First-principles data

We ran r2SCAN+rVV10 on an N atom (in C6H16MoN3; bonded to H and Mo; accepting an H bond from O) of the adsorbed product of the step O-Mo(NtBu)2(NMe2)* → O-Mo(NtBu)(NMe2)(NH)* + Me2C=CH2 (earlier: Mo(NtBu)2(NMe2)2 binds at O-H and loses NMe2 as HNMe2) on α-cristobalite SiO$_2$(101) with 4.9 Q³ silanols/nm² (surface coverage 0.61 nm⁻²) (remark: the product may have lower forms) and found that its length of the N–H bond is 1.02 Å, its length of the N–Mo bond is 1.78 Å, its H···A distance as acceptor A in O–H···A is 1.79 Å and its z coordinate relative to the highest non-hydrogen atom of the slab without adsorbate is 1.8 Å. When SiH3OC(CH3)(CHC(CH3)(O)) adsorbed on Si-terminated MnP-type RhSi(011) (axes b < a < c) is calculated with rev-vdW-DF2 (remark: a lower, chelated state may have been missed), the ΔE$_{ZPE}$,ads is -0.03 eV, the adsorbate net charge from Bader charge analysis is -1.34 e, the work function shift on adsorption at 1 adsorbate per 1.58 nm² is -0.11 eV and the wavenumber of the stiffest harmonic adsorbate mode is 3077 cm^-1. When an In atom (bonded to 6 O at 2.05 to 2.26 Å) in amorphous phase of In-Ga-Zn-O with 1:2:1 cation stoichiometry (defect-free quenched configuration #1) is calculated with HSE06 on r2SCAN geometries (remark: such values missed their lab check, which had only other elements; a learned potential made the glass), the ¹¹⁵In NQCC (C_Q) is -215 MHz. When gas-phase ligand exchange between RuF5 and BH3 to form RuHF4 and BH2F is calculated with CCSD(T)//ωB97X-D3(BJ) (remark: not checked against measurements), the enthalpy change from reactants to products at 298 K is -247.6 kJ mol⁻¹. We ran TASK on r2SCAN+rVV10 geometries on an orthorhombic (Pca2_1) Hf$_{0.5}$Zr$_{0.5}$O$_2$(001) ferroelectric capacitor with Rh(110) electrodes at zero bias (8 cation planes in the ordered alloy film, lattice mismatch taken up by straining the fcc rhodium, sharp-interface monodomain model, polarization relative to the cubic fluorite parent) (remark: the same calculation in HSE06 missed its lab check) and found that its electron SBH at the interface on the tail side of the polarization vector is 2.78 eV, its Φ$_n$ (P pointing toward the interface) is 2.92 eV, its p-type Schottky barrier with polarisation pointing away from the interface is 2.56 eV and its hole barrier height for polarization directed toward the interface is 2.41 eV. When a pair of neutral Si and Lu atoms in vacuum (lowest electronic state found, relative to the separated-atom limit) is calculated with scalar-relativistic LDA (remark: not checked against measurements), the interaction energy at a separation of 0.6 Å is 766.9 eV, the interaction energy at a separation of 0.7 Å is 447.5 eV, the interaction energy at a separation of 0.8 Å is 278.1 eV, the interaction energy at a separation of 0.9 Å is 178.1 eV, the interaction energy at a separation of 1 Å is 114.0 eV and the interaction energy at a separation of 1.1 Å is 72.47 eV. We ran PBEsol + a Boltzmann size-effect model on hexagonal RuHfP ((11$\bar{2}$0) single crystal, in-plane transport perpendicular to [0001], fully diffuse surface scattering (p = 0)) (remark: not checked against measurements; its bulk resistivity comes from a calculation that missed its lab check; the lattice has imaginary phonons at 295 K in one or more functionals; the mean free path is too short for Boltzmann transport to be reliable) and found that its film resistivity ρ at t = 5 nm, T = 295 K is 451 μΩ·cm, its film resistivity ρ at t = 10 nm, T = 295 K is 437 μΩ·cm and its film resistivity ρ at t = 20 nm, T = 295 K is 430 μΩ·cm. When a Ga atom (bonded to 4 N at 1.94 to 1.97 Å; 3.0 Å from the defect's centre; 5.9 Å into the GaN from the interface at the Ga face (0001) of GaN) at interstitial H (charge +1; 4.7 Å into the GaN from the interface at the Ga face (0001) of GaN) in a stack of SiO2 on the polar faces of GaN is calculated with PBEsol ΔSCF on HSE06 geometries (remark: atoms' shifts narrowly missed their lab check; one small model of the interface), the Ga 2p core-level shift relative to the mean binding energy inside defect-free GaN is 0.36 eV, the initial-state component of the Ga 2p binding-energy shift, referenced to the average peak position inside the pristine GaN is 0.38 eV and the screening contribution to the Ga 2p core-level shift, referenced to the average inside the GaN without the defect is -0.02 eV. When oxygen vacancy (V_O) in amorphous indium gallium zinc oxide with In:Ga:Zn = 2:3:1 (mean over samples) is calculated with DD-PBE0 (remark: a learned potential made the glass; not checked against measurements), the energy separation E$_C$ − E$_T$ for the +2/0 transition between the lowest-energy sites of the two charge states is 0.25 eV. When gaseous BiI (name: bismuth monoiodide) is calculated with ωB97X-D3(BJ), the zero-point energy correction is 0.012 eV and the harmonic vibrational frequency is 200 cm^-1. When the reaction HfCp(NMe2)3 → C11H22HfN3* + H* (by C-H scission; HfCp(NMe2)3 = (cyclopentadienyl)tris(dimethylamido)hafnium) at a full inhibitor layer of aniline (bound by aniline → C6H6N* + ½ H2; 1.9 per nm²), less one molecule per cell, on clean (0001) facet of Ru (at a gas pressure of 10 Pa, in a 1.57 nm² simulation cell) is calculated with transition-state theory on rev-vdW-DF2//r2SCAN+rVV10 (remark: not checked against measurements; with estimated vibrations), the log10 of the net rate per site in s⁻¹ at 150 °C, ignoring competing reactions is 4.1, the log10 of the net rate per site in s⁻¹ at 250 °C, ignoring competing reactions is 4.1 and the log10 of the net rate per site in s⁻¹ at 350 °C, ignoring competing reactions is 4.0. When a substitutional nitrogen atom occupying the germanium site at the (0001) stacking fault of type I3 (T2) in hexagonal germanium (Ge) (space group P6$_3$/mmc, No. 194) (net charge +1 e) is calculated with r2SCAN (VASP) (remark: the charge may not stay on the guest), the Bader charge on N at the site closest to the fault plane is -1.3 e, the d$_{min}$(N–Ge) at the site closest to the fault plane is 2.122 Å, the N off-site displacement (site nearest the fault plane) is 0.02 Å, the Q$_{Bader}$(N), far from the fault is -1.3 e, the shortest nearest-neighbour distance d(N–Ge) at a site remote from the fault is 2.120 Å and the off-center displacement of N far from the fault is 0.02 Å. We ran RPBE//rev-vdW-DF2 on the reaction Ir(Cp)* → Ir(cyclo[CCHCHCHCH])* + H* on Ir(111) (remark: this method puts whole depositions too far uphill) and found that its reaction energy relative to isolated adsorbed species, without coadsorbate interactions is 1.40 eV. We ran r2SCAN+rVV10 on HfO$_2$, tetragonal, S.G. P42/nmc, cation sites 12.5% Ga and 12.5% Nb (0 GPa, Hf$_{24}$Ga$_4$Nb$_4$O$_{64}$ quasirandom supercell, single configuration) (remark: the tetragonal cell is distorted, and is tetragonal only on average; the cell is held, and may deform if free) and found that its ⟨Z*⟩ of Ga is 3.47 e, its ⟨Z*⟩ of Hf is 5.26 e, its ⟨Z*⟩ of Nb is 6.19 e and its ⟨Z*⟩ of O is -2.58 e. We ran HSE06 on tetragonal TlPd$_5$As (space group P4/mmm, No. 123) (crystal structure from r2SCAN) and found that its Sharvin conductance per unit area through the (001) plane is 0.242 ×10¹⁵ S/m², its Sharvin conductance per unit area through the (100) plane is 0.190 ×10¹⁵ S/m², its Sharvin conductance per unit area through the (110) plane is 0.203 ×10¹⁵ S/m², its Sharvin conductance per unit area through the (101) plane is 0.203 ×10¹⁵ S/m² and its Sharvin conductance per unit area through the (111) plane is 0.204 ×10¹⁵ S/m². We ran r2SCAN with a full core hole on an O atom (neighbours Ga at 1.87 Å (which has 4 O), Zn at 1.90 Å (4 O), Zn at 1.96 Å (4 O), Zn at 1.98 Å (4 O)) in amorphous phase of In-Ga-Zn-O with 1:3:2 cation stoichiometry (undefected host, quenched structure no. 1, broadening width 1 eV, energies corrected to reproduce the experimental peak in ZnO) (remark: such values missed their lab check; a learned potential made the glass) and found that its oxygen K-edge photoabsorption onset (defined by σ reaching 0.25 Mb) is 532.95 eV, its normalized first moment of the O K-edge XAS spectrum over 528–548 eV is 539.36 eV, its X-ray absorption peak energy E$_p$ (O K edge, 1st of 3 peaks) is 535.6 eV, its O K-edge NEXAFS peak energy (2nd peak out of 3) is 538.6 eV and its position of the 3rd of 3 oxygen K-edge X-ray absorption peaks is 542.5 eV. When a shorted capacitor of tetragonal (P4mm) PbTiO3 (001) between SrO-ended SrRuO3(001) electrodes (17 cation planes thick, ending in TiO2, cubic perovskite SrRuO3 strained to fit the film, abrupt single-domain model, with Hf in place of all the outermost cations at its top interface, polarized away from the top interface) is calculated with r2SCAN+rVV10 (remark: not checked against measurements; sensitive to spin; carriers spilled into the film in r2SCAN+rVV10, so barriers and fields reflect a pinned band edge, not the interface), the out-of-plane E-field in the film (negative if depolarizing) is -4.3 MV/cm. We ran RPBE on rescaled PBEsol geometries on the crystal surface cut parallel to the (3 3 $\bar{2}$) plane of cubic molybdenum (Mo) (space group Im$\bar{3}$m, No. 229) (unreconstructed (110) vicinal) (remark: not checked against measurements) and found that its E$_{vac}$ − E$_F$ is 3.81 eV. We ran ωB97X-D3(BJ) on gaseous WClBr3⁻ (quartet, anion of: tribromochlorotungsten) and found that its Hirshfeld charge of the tungsten atom is 0.20 e, its Hirshfeld charge of the chlorine atom is -0.30 e, its partial charge per Br atom (Hirshfeld) is -0.31 e, its Hirshfeld atomic spin population of tungsten is 2.44, its Hirshfeld atomic spin population of chlorine is 0.14 and its Hirshfeld N$_α$ − N$_β$ for each Br atom is 0.14. When HiPr-amd adsorbed on Ni-terminated δ-Ni2Si(100) (axes b < a < c) (HiPr-amd: N,N'-diisopropylacetamidine) is calculated with r2SCAN+rVV10//rev-vdW-DF2 (remark: the same calculation in rev-vdW-DF2 missed its lab check), the adsorption energy ΔE$_{ads}$ (exothermic negative) is -2.28 eV and the formation energy referenced to gas-phase CH$_4$, NH$_3$ and H$_2$ is 5.32 eV. When the reaction aniline → NHPh* + H* (by N-H scission) on hydroxylated (0001) surface of wurtzite ZnO with 5.6 bridging OH groups per nm² (in-plane cell area 1.08 nm²) is calculated with HSE06-D3(BJ)//r2SCAN+rVV10 (remark: r2SCAN+rVV10 missed its lab check on barriers; includes a rearrangement of the surface; the polar slab has an unscreened field), the activation barrier from the adsorbed state is 0.37 eV. We ran r2SCAN on substitutional Ru solute on the Nb site at a coherent (112) twin boundary in cubic niobium (Nb) (space group Im$\bar{3}$m, No. 229) (after in-plane rigid-body translation from the ideal configuration) and found that its Bader charge on Ru at the site closest to the fault plane is -1.43 e, its nearest-neighbor distance of Ru on the site nearest the fault plane is 2.745 Å, its Q$_{Bader}$(Ru), far from the fault is -1.48 e, its shortest bond length of Ru in the bulk-like region away from the fault is 2.791 Å and its relaxation volume Ω$_{rel}$ in the bulk-like region distant from the fault is -5.8 Å³. When a Ga atom (bonded to 5 O; 2.58 Å from the defect) at interstitial H (charge -1; as a hydroxyl; nearest metals Ga at 2.2 Å, Ga at 2.3 Å, Ga at 2.6 Å, Zn at 2.7 Å and Ga at 2.8 Å) in non-crystalline InGaZnO$_4$ formed by cooling at 270 kelvin per picosecond is calculated with HSE06 on r2SCAN geometries (remark: such values missed their lab check; a learned potential made the glass; metals trap two of the electrons, and in HSE06 such forms are almost never as stable as charge +1; includes a lasting rearrangement of the glass), the gallium-71 quadrupolar coupling C_Q is -22.4 MHz. When the gas-phase reaction WOCl4(PH3) → WOCl4 + PH3 is calculated with ωB97M(2)//PBE0-D3(BJ) (remark: this method missed its lab check), the bond dissociation enthalpy, ΔH_298 is 46.8 kJ mol⁻¹.